Simulation summary

With LAK on r²SCAN geometries, we obtain for an In atom (bonded to 5 O; 2.95 Å from the defect) at interstitial H (charge +1; as a hydroxyl; nearest metals Zn at 2.4 Å, In at 2.6 Å, Zn at 2.6 Å, Zn at 2.8 Å and In at 2.9 Å) in amorphous InGaZnO4 with a low mass density of 5.24 g cm⁻³ (remark: such values missed their lab check, which had only other elements; a learned potential made the glass) a ¹¹⁵In quadrupole coupling C_Q (eQV_zz/h) of 122 MHz.